| Crystal | Space group | System | Functional | Remark | Result |
|---|---|---|---|---|---|
| (101)-oriented α-cristobalite SiO₂ with a single-silanol surface concentration of 4.9 × 10¹⁴ cm⁻² | - | C atom (in C2H5S; bonded to 2 H, C and S) of the adsorbed product of the step OH* + EtSH → SEt* + H2O, coverage 0.61 per nm² | r2SCAN ΔSCF on r2SCAN+rVV10 geometries | its lab check passed, but had no case like this; the product may have lower forms | C 1s BE (vs. E_vac of the adsorbate-free surface, one-point calibration to experiment) 291.26 eV |
| Ag | Fm-3m | - | r2SCAN | not checked against measurements | spin-summed Fermi surface area 35.9 Å⁻²; average carrier speed at the Fermi level 15.1 ×10⁵ m/s; N(E_F) 0.258 states/(eV atom) |
| bare Ru(0001) | - | RuO4 adsorbed on a full inhibitor layer of hexafluoroacetylacetone (enol) (bound by Hhfac → C5HO2F6* + ½ H2; 2.5 per nm²), less one molecule per cell,, 1.57 nm² cell, gas at 10 Pa | transition-state theory on r2SCAN+rVV10 | not checked against measurements; with estimated vibrations | log10 of the equilibrium fractional coverage by the intact molecule at 250 °C, ignoring reactions 0.0 |
| interstitial O in amorphous In-Ga-Zn oxide (In:Ga:Zn = 1:1:2) | - | at a site where it rests at charge 0 as a peroxide ion, with O bonded to Ga at 1.94 Å, Zn at 1.98 Å, Zn at 2.24 Å, and O bonded to Zn at 2.09 Å, Zn at 2.22 Å | HISS | a learned potential made the glass; not checked against measurements, and a related check on crystals missed; one site in one model | (0/2-) charge transition level below the CBM 1.54 eV; (0/2-) charge transition level above the VBM 1.84 eV |